Simulation summary

According to r2SCAN meta-GGA, a (100)-oriented surface of Ti8C7 (No. 225) has a γ_surf of 1.85 J/m2.

According to r²SCAN+D3, a (11-1)-oriented surface of AsTeSe4 (No. 12) has a γ_surf of 0.28 J/m2.

At the r2SCAN meta-GGA level, a (150)-oriented surface of NbMoB (No. 63) shows a γ_surf of 3.16 J/m2.

According to r²SCAN+rVV10, the (20-1) surface of MgCl6 (C2/m) (remark: perhaps lowered by a distortion) has a γ_surf of 0.21 J/m2.

According to r²SCAN+rVV10, a (0001)-oriented surface of ordered Sc1.5Ga0.5N (No. 194) has a γ_surf of 2.20 J/m2.

According to r2SCAN meta-GGA, the (140) surface of CdSnO3 (Pnma) has a γ_surf of 1.40 J/m2.

At the r2SCAN meta-GGA level, a (001)-oriented surface of Rb2Bi4Se7 (No. 11) shows a γ_surf of 0.22 J/m2.

At the r²SCAN+U level, the (100) surface of LuCuO3 (Pnma) shows a γ_surf of 1.21 J/m2.

At the r2SCAN meta-GGA level, the (114) surface of Pd5Ag2Bi (I4/mmm) shows a γ_surf of 1.08 J/m2.

At the r2SCAN meta-GGA level, a (21-1)-oriented surface of Sc2Tc3Si4 (No. 14) shows a γ_surf of 1.99 J/m2.

According to r²SCAN+rVV10, a (20-23)-oriented surface of Mg4NiRh (No. 180) (spin polarisation off) has a γ_surf of 1.34 J/m2.

According to r2SCAN meta-GGA, the (010) surface of perovskite LuGaO3 (Pnma) has a γ_surf of 1.52 J/m2.

According to r2SCAN meta-GGA, a (11-21)-oriented surface of PrPt3Cu2 (No. 191) has a γ_surf of 1.58 J/m2.

According to r²SCAN+rVV10, a (110)-oriented surface of Hg2CdTe3 (No. 9) has a γ_surf of 0.37 J/m2.

According to r2SCAN meta-GGA, a (10-10)-oriented surface of Chevrel phase ErMo6S8 has a γ_surf of 0.74 J/m2.

According to r2SCAN meta-GGA, a (11-1)-oriented surface of Cu2Ga2TeS3 (No. 5) has a γ_surf of 0.44 J/m2.